Calculated properties

Compound; Symmetry; Case; Method; Remark; Result
slab model of the monoclinic ZrO₂ (1̄01) surface (P21/c, free-standing, 8 cation layers); -; 35 Å² surface cell, 2 × (one O swapped for 2 F) on each of the top and bottom faces; r2SCAN+rVV10; not checked against measurements; "surface stress fxx (x along the 5.23 Å cell edge, tensile > 0) -1.32 N/m; transverse surface stress (90° to the 5.23 Å cell axis, tensile > 0) 0.70 N/m; shear surface stress along the 5.23 Å cell edge (absolute value) 0.01 N/m"
free pair of neutral boron and xenon atoms; -; zero of energy at infinitely separated atoms, lowest electronic state obtained; scalar-relativistic ωB97M-V; not checked against measurements; "V(r = 1 Å) 68.05 eV; V(r = 1.1 Å) 46.73 eV; V(r = 1.2 Å) 31.68 eV; V(r = 1.3 Å) 21.43 eV; V(r = 1.4 Å) 14.53 eV; V(r = 1.5 Å) 9.933 eV"
gaseous SnF4(PMe3)⁻; -; doublet, anion of: tetrafluoro(trimethylphosphine)tin; ωB97X-D3(BJ); -; zero-point energy 3.294 eV
organosilicate glass (SiCOH) with 25% of its bridges as Si-CH₂-Si (Si₃₂C₁₆O₄₈H₃₂ model); -; one H2 molecule, at rest in the lowest-energy site of one cell, centered 2.73 Å from the nearest atom of the pristine glass, shortest H–H contact 2.65 Å; r2SCAN+rVV10; the glass is a bond-switching model; "highest harmonic vibrational wavenumber of the guest in the rigid glass 4340 cm⁻¹; 2nd largest harmonic wavenumber of the guest species with the host immobilized 270 cm⁻¹; rigid-host harmonic frequency ω of guest mode 3 (in descending order of frequency) 220 cm⁻¹; 4th highest harmonic frequency from the guest-only partial Hessian 180 cm⁻¹; 5th highest harmonic frequency from the guest-only partial Hessian 130 cm⁻¹"
polar o-HfO₂ (101) (bulk Pmn2_1, free-standing slab, 5 cation layers); -; planes indexed in a 3.4 Å × 5.1 Å × 3.8 Å cell, no surface passivation, +/− faces refer to the polarization as cleaved; r2SCAN+rVV10; "not checked against measurements; the film left that phase as it relaxed, and what it became depends on the search"; "layer-averaged bond length for cation layer 1 (layer 1 at the positive polar face) 2.048 angstrom; layer-averaged bond length for cation layer 2 (layer 1 at the positive polar face) 2.105 angstrom; layer-averaged bond length for cation layer 3 (layer 1 at the positive polar face) 2.111 angstrom; layer-averaged bond length for cation layer 4 (layer 1 at the positive polar face) 2.085 angstrom; layer-averaged bond length for cation layer 5 (layer 1 at the positive polar face) 2.033 angstrom"
alpha-Al₂O₃; R3̄c; oxygen–chlorine complex (Oᵢ–Cl_O), charge -1, atom: Al with 5 O at 1.79 to 2.04 Å and 1 Cl at 2.16 Å, 2.2 Å from the defect; DFT-r2SCAN; -; "Al Bader charge q (ground state) 2.49 e; Al Bader charge variation ΔQ with respect to the perfect lattice -0.02 e"
α-cristobalite SiO2(101) with 4.9 single silanols per nm²; -; "reaction O-Sn(NMe2)3* + H2O + H2O → O-Sn(NMe2)2(OH)* + HNMe2 + H2O (co-reactant's ligand exchange; following O-H* + Sn(NMe2)4 → O-Sn(NMe2)3* + HNMe2; the grafted Sn is bonded to one O of the surface), 1.63 nm² cell"; r2SCAN+rVV10; -; "d(H–O) at the TS (bond formed) 1.37 angstrom; d(H–N) at the TS (bond formed) 1.33 angstrom; d(Sn–O) at the TS (bond formed) 2.30 angstrom; R(O-H) in the transition-state geometry, shorter of the two bonds broken 1.08 angstrom; transition-state interatomic distance of the O–H bond broken in the reaction, larger of two values 1.18 angstrom; d(Sn–N) at the TS (bond cleaved) 2.13 angstrom"
an isolated pair of neutral Cu and In atoms; -; lowest electronic state found, head-on collision, by centre-of-mass energy; scalar-relativistic MP2; "not checked against measurements; less sure, as one determinant describes the pair poorly"; turning-point distance for a collision energy of 100 eV 1.103 angstrom
dissociation of YI₂ into YI and I in the gas phase; -; -; CCSD(T)//ωB97X-D3(BJ); not checked against measurements; bond dissociation energy at 0 K 3.42 eV
H₃PO₄-aided reaction of Si(NHSiH₃)₂(OH)-NHSiH₃ (SiN cluster model) with liquid water to break the Si-N bond; -; with 3 extra explicit water molecules and 1 M etchant, via an associative route; PBE0-D3(BJ)/SMD//B3LYP-D4; this method missed its lab check; "relative Gibbs energy of the pre-reactive complex (25 °C, separated reactants as zero) 24.7 kJ/mol; ΔG of TS1 for Si-O bond formation at 25 °C with respect to the separate reactants 49.0 kJ/mol; ΔG for forming the first intermediate, an adduct, from the separate reactants at 25 °C 14.1 kJ/mol; G(TS2) − G(separated reactants) for H transfer at 25 °C 20.4 kJ/mol; free energy of intermediate 2 (an adduct) with respect to the isolated reactants at 25 °C 6.8 kJ/mol; free-energy change at 25 °C on going from the isolated reactants to the third transition state (formation of the Si-O bond) 56.4 kJ/mol"
HCOOH* → COOH* + H* on Mo(110) precovered with 5.3 Br/nm²; -; slab area 1.12 × 10⁻¹⁴ cm² per cell; rev-vdW-DF2; "this method missed its lab check on clean surfaces' barriers; the barrier may be too high, as the path starts above the reactants' lowest state; the layer rearranges into a higher form than its reference, and a lower one may exist"; difference in gas-referenced transition-state energy between the covered and clean surfaces (covered − clean) 0.63 eV
p(2×2)-O/Ir(111) (0.25 ML, fcc hollow); -; "Cl atom (in CH3AlCl; bonded to Al) of reacted AlMe2Cl (split into CH3AlCl (on Ir and O) and CH3 (on O)), adsorbate coverage of 0.98 per nm²"; RPBE ΔSCF on r2SCAN+rVV10 geometries; "not checked against measurements; other products may be lower"; core-level Cl 2p3/2 binding-energy shift (relative to Cl bonded to Al in gaseous AlMe2Cl, after adding the adsorbate-free surface's work function) -1.32 eV
additional iridium atom in the amorphous Si₃N₄ matrix; -; charge state +3, EF at midgap, averaged over the lowest-energy site of each cell; DD-PBE0 on r2SCAN geometries; "not checked against measurements; a learned potential made the glass; charge or spin leaves the guest in some cells; an electronic state is unsure; the guest binds to a flaw of the glass in some cells"; solution energy relative to an isolated Ir atom -1.11 eV
amorphous In-Ga-Zn oxide (In:Ga:Zn = 3:1:2); -; "O atom (bonded to 2 In and 1 Ga; 3.92 Å from the defect) at interstitial H (charge -1; as a hydroxyl; nearest metals In at 2.6 Å, In at 2.7 Å, In at 3.0 Å, In at 3.0 Å and In at 3.1 Å)"; DFT-r2SCAN; "not checked against measurements; a learned potential made the glass; the structure isn't a minimum in HSE06; it may ionize in a larger cell; metals trap two of the electrons, and in HSE06 such forms are almost never as stable as charge +1; includes a lasting rearrangement of the glass; without the cell's charged background, about 0.2 eV higher per unit of positive charge; with the core hole its sign may differ"; "initial-state contribution to the O 1s binding energy shift from the average over O atoms in the defect-free film -0.11 eV; initial-state oxygen 1s core-electron binding energy minus that of the same atom without the defect -0.24 eV"
CH₂NH₂* → CH₂* + NH₂* over Ni-terminated δ-Ni₂Si (100) (b < a < c); -; -; optB88-vdW//rev-vdW-DF2; the same calculation in rev-vdW-DF2 missed its lab check; Ea from the adsorbed reactant 1.17 eV
the gas-phase reaction [Zr(NMe2)4]2 → 2 Zr(NMe2)4; -; -; ωB97M(2)//PBE0-D3(BJ); not checked against measurements; enthalpy change of dissociation at 298 K 86.8 kJ/mol